r²SCAN on HSE06 geometries predicts that a H interstitial defect next to a Ge atom occupying a La lattice site in hexagonal La2O3 in P-3m1, no. 164 (charge +1, spin 1/2, about Cs symmetry, nucleus: La with 7 O at 2.33 to 2.75 Å and 1 H at 2.88 Å, 4.03 Å from the atom with the most spin, mean of 2 alike) (remark: this charge is never the stable one; the isotropic part lacks core polarization) has a ¹³⁹La isotropic hyperfine coupling constant of 13.8 MHz and an axial component T of the ¹³⁹La A-tensor (A∥ = a_iso + 2T) of 1.45 MHz.